| Crystal | Space group | System | Theory | Result |
|---|---|---|---|---|
| (110) Al2Ag3Rb surface | Cmcm | differently terminated | r2SCAN meta-GGA | surface energy 0.68 J/m² |
| stannite copper zinc germanium sulfide | - | temperature: 300 | r2SCAN meta-GGA | lattice thermal conductivity in its best direction at 300 K by the Boltzmann equation in r2SCAN 9.80 W/(m K); mean lattice thermal conductivity with one isotope of each element at 300 K by the Boltzmann equation in r2SCAN 9.59 W/(m K); share of the heat-carrying phonons' scattering that is by four-phonon collisions at 300 K by the Boltzmann equation in r2SCAN 14.7 %; free path beyond which half of the heat is carried at 300 K by the Boltzmann equation in r2SCAN 167.9 nm; lattice thermal conductivity along a at 300 K by the Boltzmann equation in r2SCAN 9.80 W/(m K); lattice thermal conductivity along b at 300 K by the Boltzmann equation in r2SCAN 9.80 W/(m K) |